DFT (r2SCAN) run on NiTeO4 [P2/c, #13] finished: shear modulus = 86 GPa, Young's modulus = 221 GPa